Computed values

Q: What does r2SCAN meta-GGA give for cubic NTi in Fm-3m (strained along the (110) plane normal, no lateral cell relaxation) (remark: run without spin, though a magnetic state lies lower at the highest stress; past the first instability in r2SCAN)?
A: The length of the most stretched Ti–N bond at 9% tensile strain is 2.213 Å, the length of the most stretched Ti–N bond at 12% tensile strain is 2.246 Å, the length of the most stretched Ti–N bond at 15% tensile strain is 2.280 Å, the length of the most stretched Ti–N bond at 18% tensile strain is 2.314 Å, the length of the most stretched Ti–N bond at 21% tensile strain is 2.348 Å and the length of the most stretched Ti–N bond at 24% tensile strain is 2.383 Å.